{"compound": "bare GaN(10-10)", "system": "N atom (bonded to 2 C, and to Ga of the surface) of intact adsorbed pyridine, coverage 1.01 per nm²", "method": "PBEsol ΔSCF on r2SCAN+rVV10 geometries", "remark": "not checked against measurements; less sure, as electrons probably drifted into a level that the hole pulls down", "core-level N 1s binding-energy shift relative to N bonded to 2 C in gaseous pyridine [eV]": 0.90}
{"compound": "a-Al2O3 functionalized with OH at 7.2 groups/nm²", "system": "N atom (in C11H24N3Zr; bonded to 2 C and Zr; accepting an H bond from O; one of 2 alike) of reacted ZrCp(NMe2)3 (turned into C11H24N3Zr (with H from the slab, on O)), coverage 0.45 per nm²", "method": "r2SCAN ΔSCF on r2SCAN+rVV10 geometries", "remark": "not checked against measurements; one small patch, and a learned potential made the glass; the surface is metastable, as it has a lower form; other products may be lower", "nitrogen 1s core-level binding-energy shift relative to gas-phase CpZr(NMe2)3 N bonded to 2 C and Zr, averaged over 3 atoms [eV]": 0.15, "initial-state part of the N 1s shift (relative to N bonded to 2 C and Zr in gaseous ZrCp(NMe2)3, a mean over 3 such atoms) [eV]": 0.91, "final-state (screening) part of the N 1s shift (relative to N bonded to 2 C and Zr in gaseous ZrCp(NMe2)3, a mean over 3 such atoms) [eV]": -0.76}
{"compound": "clean TiN(100)", "system": "N atom (in C12H29N3Ta; bonded to C and Ta, and to Ti of the surface) of the adsorbed product of the step Ta(NtBu)(NEt2)3 → Ta(NtBu)(NEt2)2* + NEt2*, coverage 0.86 per nm²", "method": "PBEsol ΔSCF on r2SCAN+rVV10 geometries", "remark": "not checked against measurements; the product may have lower forms; the hole is probably overscreened in this small cell", "core-level N 1s binding-energy shift (relative to N bonded to C and Ta in gaseous Ta(NtBu)(NEt2)3, after adding the adsorbate-free surface's work function) [eV]": -1.26}
{"compound": "metal-insulator-metal stack of monoclinic (010) ZrO2 with (001) TiN electrodes and an additional oxygen dose of 5.5 × 10¹⁴ atoms/cm²", "system": "N atom (bonded to 1 N at 1.34 Å and 3 Ti at 2.03 to 2.08 Å; 2.5 Å from the defect's centre; 0.4 Å into the electrode from the electrode's outer plane) at interstitial F (2.4 Å into the electrode from the electrode's outer plane) in a stack", "method": "r2SCAN ΔSCF", "remark": "atoms' shifts narrowly missed their lab check; one small model of the interface; includes a wider rearrangement of the stack; atoms move off their sites", "N 1s CLS vs. the same atom with the defect absent [eV]": 0.77}
{"compound": "amorphous HfO2 with 6.7 OH per nm²", "system": "N atom (in C6H16HfN2; bonded to 2 C and Hf; one of 2 alike) of the adsorbed product of the step O-H* + O-Hf(NEtMe)3* → (O)2Hf(NEtMe)2* + HNEtMe (earlier: Hf(NEtMe)4 binds at O-H and loses NEtMe as HNEtMe), coverage 0.84 per nm²", "method": "PBEsol ΔSCF on r2SCAN+rVV10 geometries", "remark": "not checked against measurements; one small patch, and a learned potential made the glass; the product may have lower forms", "N 1s CLS (reference: N bound to 2 C and 1 Hf in gas-phase TEMAHf) [eV]": -0.97}
{"compound": "AlN(0001) surface with 3/4 of the topmost Al atoms terminated by OH and the remaining 1/4 by H2O", "system": "N atom (in C8H26HfN4; bonded to 2 C and Hf; one of 2 alike) of reacted Hf(NMe2)4 (turned into C8H26HfN4 (with H2 from the slab, on O)), coverage 1.00 per nm²", "method": "PBEsol ΔSCF on r2SCAN+rVV10 geometries", "remark": "not checked against measurements; the slab has an unscreened polarization field; the surface is metastable, as it has a lower form; other products may be lower", "N 1s binding energy minus that of N bonded to 2 C and one Hf in Hf(NMe2)4 gas [eV]": 0.62}
{"compound": "TiSi2(001) (Strukturbericht C54, clean surface)", "system": "N atom (bonded to 2 C and Zr) of intact adsorbed Zr(NMe2)4, coverage 0.64 per nm²", "method": "PBEsol ΔSCF on r2SCAN+rVV10 geometries", "remark": "not checked against measurements; the thin slab distorts; the surface is metastable, as it has a lower form; a bond of the surface opens; the hole is probably overscreened in this small cell; a charge-transfer final state, so the main line may lie higher", "N 1s binding energy plus the adsorbate-free surface's work function, minus the 1s binding energy of N bonded to 2 C and Zr in gas-phase Zr(NMe2)4 [eV]": -0.80}
{"compound": "hydroxylated wurtzite ZnO(0001) (5.6 bridging OH/nm²)", "system": "N atom (in C5H15N2Sn; bonded to 2 C and Sn) of the adsorbed product of the step O-H* + SnMe(NMe2)3 → O-SnMe(NMe2)2* + HNMe2, coverage 0.92 per nm²", "method": "HSE06 ΔSCF on r2SCAN+rVV10 geometries", "remark": "not checked against measurements; the slab has an unscreened polarization field; the product may have lower forms", "core-level N 1s binding-energy shift (relative to N bonded to 2 C and Sn in gaseous SnMe(NMe2)3) [eV]": -2.33}
{"compound": "clean InP(110)", "system": "N atom (in C6H18N3Sn; bonded to 2 C and Sn) of reacted Sn(NMe2)4 (split into C6H18N3Sn (on In) and C2H6N (on P)), coverage 0.68 per nm²", "method": "HSE06 ΔSCF on r2SCAN+rVV10 geometries", "remark": "not checked against measurements; other products may be lower", "N 1s CLS w.r.t. N coordinated to 2 C and 1 Sn in a free Sn(NMe2)4 molecule [eV]": -1.26}
{"compound": "β-Si3N4", "system": "P dopant on a Si site adjacent to a Ti dopant on a Si site, charge +1, atom: N with 1 P at 1.62 Å, 1 Si at 1.75 Å and 1 Ti at 1.94 Å, 1.6 Å from the defect", "method": "PBEsol ΔSCF on r2SCAN geometries", "remark": "such values missed their lab check", "N 1s BE shift referenced to the same crystallographic site in the pristine host [eV]": 0.64, "N 1s core-level shift with respect to the site-averaged pristine bulk value [eV]": 0.73}
{"compound": "nitrided SiO2 on the (11-20) face of 4H-SiC", "system": "N atom (bonded to 1 C at 1.56 Å and 2 Si at 1.77 to 1.80 Å; bonded to the added C; 1.1 Å into the 4H-SiC from the interface) at C on Si's site (charge 0; 2.3 Å into the 4H-SiC from the interface) in a stack", "method": "PBEsol ΔSCF on HSE06 geometries", "remark": "atoms' shifts narrowly missed their lab check; one small model of the interface", "N 1s CLS vs. the same atom with the defect absent [eV]": 0.37, "N 1s initial-state shift referenced to the same atom without the defect [eV]": 0.54, "core-hole screening contribution to the N 1s shift with respect to the same atom in the absence of the defect [eV]": -0.17}
{"compound": "hydroxylated anatase TiO2(001) slab with 4.7 terminally bound OH per nm² of surface", "system": "N atom (bonded to C and N, and to Ti of the surface) of intact adsorbed 1,2,4-triazole, coverage 0.78 per nm²", "method": "HSE06 ΔSCF on r2SCAN+rVV10 geometries", "remark": "not checked against measurements; the real surface's full reconstruction is left out", "core-level N 1s binding-energy shift (relative to N bonded to C and N in gaseous triazole) [eV]": 0.01}
{"compound": "dried amorphous SiO2, with strained, exposed Si and 1.4 free OH per nm²", "system": "N atom (bonded to 2 C and Zr) of intact adsorbed ZrCp(NMe2)3, coverage 0.69 per nm²", "method": "HSE06 ΔSCF on r2SCAN+rVV10 geometries", "remark": "not checked against measurements; one small patch, and a learned potential made the glass; the surface is metastable, as it has a lower form; partly dissociated, with a bond stretched by over 18%; at best metastable, as a reacted form is lower", "nitrogen 1s core-level binding-energy shift relative to gas-phase CpZr(NMe2)3 N bonded to 2 C and Zr, averaged over 3 atoms [eV]": 1.70}
{"compound": "Cu2O", "space_group": "Pn-3m", "system": "N on O's site next to Zn on Cu's site, charge 0, atom: N with 3 Cu at 1.82 Å and 1 Zn at 1.83 Å, part of the defect", "method": "PBEsol ΔSCF on r2SCAN geometries", "remark": "such values missed their lab check; less sure, as charge may have moved towards the hole", "N 1s binding energy minus that of nitrogen substituting for oxygen in charge state -1 [eV]": 0.86}
{"compound": "clean Mo(110)", "system": "N atom (in C4H11NSi; bonded to 2 C and Si, and to Mo of the surface) of reacted SiH3(NEt2) (split into C4H11NSi (on Mo) and 2 × H (on Mo)), coverage 0.89 per nm²", "method": "r2SCAN ΔSCF on r2SCAN+rVV10 geometries", "remark": "not checked against measurements; other products may be lower", "core-level N 1s binding-energy shift (relative to N bonded to 2 C and Si in gaseous SiH3(NEt2), after adding the adsorbate-free surface's work function) [eV]": -0.32, "initial-state part of the N 1s shift (relative to N bonded to 2 C and Si in gaseous SiH3(NEt2), after adding the adsorbate-free surface's work function) [eV]": 2.35, "final-state (screening) part of the N 1s shift (relative to N bonded to 2 C and Si in gaseous SiH3(NEt2), after adding the adsorbate-free surface's work function) [eV]": -2.67}
{"compound": "silicon (100) surface (2×1) whose dimers each carry one hydrogen atom and one OH group, with all the groups on the same side of the row", "system": "N atom (in C11H24N3Zr; bonded to 2 C and Zr; accepting an H bond from O; one of 2 alike) of reacted ZrCp(NMe2)3 (turned into C11H24N3Zr (with H from the slab, on O)), coverage 0.85 per nm²", "method": "r2SCAN ΔSCF on r2SCAN+rVV10 geometries", "remark": "not checked against measurements; the surface is metastable, as it has a lower form; other products may be lower", "nitrogen 1s core-level binding-energy shift relative to gas-phase CpZr(NMe2)3 N bonded to 2 C and Zr, averaged over 3 atoms [eV]": -0.70, "initial-state part of the N 1s shift (relative to N bonded to 2 C and Zr in gaseous ZrCp(NMe2)3, a mean over 3 such atoms) [eV]": 0.50, "final-state (screening) part of the N 1s shift (relative to N bonded to 2 C and Zr in gaseous ZrCp(NMe2)3, a mean over 3 such atoms) [eV]": -1.20}
{"compound": "SiO2/Si3N4", "system": "N atom (bonded to 3 Si at 1.70 to 1.82 Å; 2.8 Å from the defect's centre; 1.6 Å into the amorphous Si3N4 from the interface) at an N dangling bond (backed by two Si) with Se in place of the N (charge +1; spin moment 1 μB; 4.2 Å into the amorphous Si3N4 from the interface) in a stack", "method": "HSE06 ΔSCF", "remark": "atoms' shifts narrowly missed their lab check; one small model of the interface; the mean of any spin-split line", "ΔE_B(N 1s) referenced to the average line position inside the a-Si3N4 layer without the defect [eV]": 0.45}
{"compound": "clean Cu(100)", "system": "N atom (bonded to 5 Cu of the surface) of adsorbed atomic N, coverage 0.99 per nm²", "method": "PBEsol ΔSCF on r2SCAN+rVV10 geometries", "remark": "not checked against measurements", "N 1s BE shift from N with 3 bonded H neighbors in NH3 vapor (WF of the adsorbate-free surface added) [eV]": -4.12}
{"compound": "clean Rh(111)", "system": "N atom (bonded to H, and to 3 Rh of the surface) of intact adsorbed NH, coverage 1.01 per nm²", "method": "r2SCAN ΔSCF on r2SCAN+rVV10 geometries", "remark": "not checked against measurements", "N 1s BE shift from N with 3 bonded H neighbors in NH3 vapor (WF of the adsorbate-free surface added) [eV]": -2.78, "initial-state N 1s binding energy shift (vs. N bound to 3 H in gaseous NH3, work function of the adsorbate-free surface added) [eV]": 2.79, "final-state (FS) term of the N 1s CLS (ref. N bound to 3 H in NH3 gas, adsorbate-free surface WF added) [eV]": -5.57}
{"compound": "Al2O3/Al0.25Ga0.75N(0001) stack", "system": "N atom (bonded to 2 Al at 1.87 to 1.89 Å and 2 Ga at 1.95 to 1.99 Å; 3.3 Å from the defect's centre; 4.1 Å into the Al0.25Ga0.75N from the interface at the Ga face (0001) of Al0.25Ga0.75N) at an N vacancy (charge -1; 4.0 Å into the Al0.25Ga0.75N from the interface at the Ga face (0001) of Al0.25Ga0.75N) in a stack", "method": "r2SCAN ΔSCF on HSE06 geometries", "remark": "atoms' shifts narrowly missed their lab check; one small model of the interface; the glass has partly ordered", "N 1s CLS vs. the same atom with the defect absent [eV]": -0.77}
{"compound": "SiO2 on the polar faces of GaN", "system": "N atom (bonded to 1 O at 1.49 Å and 2 Ga at 1.94 to 1.95 Å; bonded to the added O; 1.0 Å into the GaN from the interface at the Ga face (0001) of GaN) at a Ga dangling bond (backed by three N) with added O (charge +1; 0.3 Å into the GaN from the interface at the Ga face (0001) of GaN) in a stack", "method": "r2SCAN ΔSCF on HSE06 geometries", "remark": "atoms' shifts narrowly missed their lab check; one small model of the interface", "N 1s binding energy minus its average over interior sites of the GaN without the defect [eV]": 2.08}
{"compound": "hydroxylated (-111) face of monoclinic-phase ZrO2 bearing 4.5 bridging OH groups per square nanometer", "system": "N atom (in C6H17HfN2O; bonded to 2 C and Hf) of the adsorbed product of the step O-Hf(NEtMe)3* + H2O → O-Hf(NEtMe)2(OH)* + HNEtMe (earlier: Hf(NEtMe)4 binds at O-H and loses NEtMe as HNEtMe), coverage 0.75 per nm²", "method": "HSE06 ΔSCF on r2SCAN+rVV10 geometries", "remark": "not checked against measurements; the product may have lower forms", "N 1s CLS (reference: N bound to 2 C and 1 Hf in gas-phase TEMAHf) [eV]": -0.54}
{"compound": "hydroxylated hexagonal La2O3(0001), with 10.0 OH per nm²", "system": "N atom (in C9H24HfN3; bonded to 2 C and Hf; accepting an H bond from O; one of 3 alike) of the adsorbed product of the step O-H* + Hf(NEtMe)4 → O-Hf(NEtMe)3* + HNEtMe, coverage 0.83 per nm²", "method": "PBEsol ΔSCF on r2SCAN+rVV10 geometries", "remark": "not checked against measurements; one of several forms of this termination; the surface is metastable, as it has a lower form; the product may have lower forms; a little less sure, as it converged slowly", "N 1s CLS (reference: N bound to 2 C and 1 Hf in gas-phase TEMAHf) [eV]": -1.56}
{"compound": "clean GaAs(110)", "system": "N atom (bonded to 2 C, and to Ga of the surface) of intact adsorbed Sn(NMe2)4, coverage 0.74 per nm²", "method": "r2SCAN ΔSCF on r2SCAN+rVV10 geometries", "remark": "not checked against measurements; partly dissociated, with a bond stretched by over 18%", "N 1s CLS w.r.t. N coordinated to 2 C and 1 Sn in a free Sn(NMe2)4 molecule [eV]": -0.34, "initial-state N 1s binding-energy shift vs. N bound to 2 C and Sn in gas-phase TDMASn [eV]": 1.68, "ΔE_FS(N 1s) relative to N bonded to 2 C and Sn in gaseous Sn(NMe2)4 [eV]": -2.02}
{"compound": "a-Ta2O5 functionalized with OH at 4.7 groups/nm²", "system": "N atom (bonded to 2 H and C, and to Ta of the surface) of intact adsorbed aniline, coverage 0.79 per nm²", "method": "r2SCAN ΔSCF on r2SCAN+rVV10 geometries", "remark": "not checked against measurements; one small patch, and a learned potential made the glass; the surface is metastable, as it has a lower form", "N 1s binding energy shift relative to N bonded to 2 H and C in gas-phase aniline [eV]": -0.44, "initial-state part of the N 1s shift (relative to N bonded to 2 H and C in gaseous aniline) [eV]": 0.96, "final-state (screening) part of the N 1s shift (relative to N bonded to 2 H and C in gaseous aniline) [eV]": -1.40}
{"compound": "Ru(0001) surface with a 1/4 ML p(2×2) oxygen adlayer in hcp hollow sites", "system": "N atom (bonded to 2 C and Zr, and to Ru of the surface) of intact adsorbed ZrCp(NMe2)3, coverage 0.99 per nm²", "method": "RPBE ΔSCF on r2SCAN+rVV10 geometries", "remark": "not checked against measurements", "core-level N 1s binding-energy shift (relative to N bonded to 2 C and Zr in gaseous ZrCp(NMe2)3, a mean over 3 such atoms, after adding the adsorbate-free surface's work function) [eV]": 0.28}
{"compound": "Si3N4 on polar Al0.25Ga0.75N surfaces", "system": "N atom (bonded to 1 Al at 1.82 Å and 2 Ga at 1.85 to 1.87 Å; 3.6 Å from the defect's centre; 0.9 Å into the Al0.25Ga0.75N from the interface at the N face (000-1) of Al0.25Ga0.75N) at an N vacancy (charge +1; 2.3 Å into the amorphous Si3N4 from the interface at the N face (000-1) of Al0.25Ga0.75N) in a stack", "method": "PBEsol ΔSCF on HSE06 geometries", "remark": "atoms' shifts narrowly missed their lab check; one small model of the interface; includes a wider rearrangement of the stack; a bond of the stack has broken; a lower structure may be missing", "N 1s binding energy minus its average over interior sites of the Al0.25Ga0.75N without the defect [eV]": -1.24, "initial-state contribution to the N 1s core-level shift relative to the mean line position inside defect-free Al0.25Ga0.75N [eV]": -1.26, "final-state contribution to the N 1s binding-energy shift relative to the mean line inside defect-free Al0.25Ga0.75N [eV]": 0.02}
{"compound": "(001)Si/Si3N4 structure", "system": "N atom (bonded to 1 H at 1.02 Å and 2 Si at 1.71 to 1.76 Å; 3.2 Å from the defect's centre; 0.2 Å into the amorphous Si3N4 from the interface) at interstitial H (charge +1; 0.9 Å into the amorphous Si3N4 from the interface) in a stack", "method": "HSE06 ΔSCF", "remark": "atoms' shifts narrowly missed their lab check; one small model of the interface; a bond of the stack has broken", "N 1s CLS vs. the same atom with the defect absent [eV]": 2.49}
{"compound": "bare Si0.5Ge0.5(100), with buckled dimers (p(2×2))", "system": "N atom (in H6NSi2; bonded to 2 Si, and to Si of the surface) of reacted trisilylamine (split into SiH3 (on Ge) and H6NSi2 (on Si)), coverage 0.82 per nm²", "method": "PBEsol ΔSCF on r2SCAN+rVV10 geometries", "remark": "not checked against measurements; one random arrangement of the alloy; other products may be lower", "N 1s binding energy shift relative to N bonded to 3 Si in gas-phase SiH3(NSi2H6) [eV]": -1.58}
{"compound": "clean Ta(110)", "system": "N atom (bonded to 5 Ta of the surface) of reacted NO (split into N (on Ta) and O (on Ta)), coverage 0.81 per nm²", "method": "r2SCAN ΔSCF on r2SCAN+rVV10 geometries", "remark": "not checked against measurements; other products may be lower", "N 1s BE shift from N with 3 bonded H neighbors in NH3 vapor (WF of the adsorbate-free surface added) [eV]": -3.54, "initial-state N 1s binding energy shift (vs. N bound to 3 H in gaseous NH3, work function of the adsorbate-free surface added) [eV]": 1.72, "final-state (FS) term of the N 1s CLS (ref. N bound to 3 H in NH3 gas, adsorbate-free surface WF added) [eV]": -5.26}
{"compound": "bare Al(111)", "system": "N atom (in C6H18N3Sn; bonded to 2 C and Sn, and to Al of the surface; one of 2 alike) of reacted Sn(NMe2)4 (split into C6H18N3Sn (on Al) and C2H6N (on Al)), coverage 0.91 per nm²", "method": "PBEsol ΔSCF on r2SCAN+rVV10 geometries", "remark": "not checked against measurements; other products may be lower", "vacuum-referenced N 1s binding-energy shift (using the adsorbate-free surface work function) relative to N bonded to 2 C and Sn in gaseous Sn(NMe2)4 [eV]": -1.19}
{"compound": "Si3N4 on the polar faces of GaN", "system": "N atom (bonded to 4 Ga at 1.93 to 1.98 Å; 3.1 Å from the defect's centre; 6.0 Å into the GaN from the interface at the N face (000-1) of GaN) at an N vacancy (charge +1; 6.0 Å into the GaN from the interface at the N face (000-1) of GaN) in a stack", "method": "HSE06 ΔSCF", "remark": "atoms' shifts narrowly missed their lab check; one small model of the interface", "N 1s binding energy minus its average over interior sites of the GaN without the defect [eV]": 0.51}